PET-MAD-S 1.6 (machine-learned potential) run on monoclinic Cd₆TeSSe₄ (space group #8) finished: B0 = 47 GPa
PBE+D3(BJ) run on A7 P (space group R-3m) (remark: doubtful: differences from other cells or methods may come from unequal k-meshes, smearings or other settings) finished: B0 = 57 GPa [lab value: bulk modulus 46 GPa (rhombohedral, powder, high-pressure phase, extrapolated to zero pressure, diamond anvil XRD)]
PET-MAD-S 1.6 (machine-learned potential) run on hexagonal Zn₅Li (space group #189) finished: B0 = 68 GPa
SevenNet-l3i5 (machine-learned potential) run on rhombohedral InScO₃ (space group #148) finished: B0 = 160 GPa
PBE run on tetragonal Cr₂MoNbN₂ (space group #99) finished: B0 = 290 GPa
PET-OMat-S (machine-learned potential) run on ZrGe2Si3N8 (space group R-3m) finished: B0 = 212 GPa
SevenNet-0+D3(BJ) (machine-learned potential) run on monoclinic BiSbTe₃ (space group #8) finished: B0 = 41 GPa
r2SCAN run on cubic ReHgO₃ (space group #221) finished: B0 = 239 GPa
MACE-MPA-0 (machine-learned potential) run on Sr2LaRuO6 (space group R-3) finished: B0 = 115 GPa
PET-MAD-S 1.6 (machine-learned potential) run on trigonal In₃PSb₂ (space group #156) finished: B0 = 48 GPa
PET-MAD-S 1.6 (machine-learned potential) run on Ga6AsN5 (space group P31m) finished: B0 = 158 GPa
PBE run on tetragonal Cd₂TeSe (space group #115) finished: B0 = 42 GPa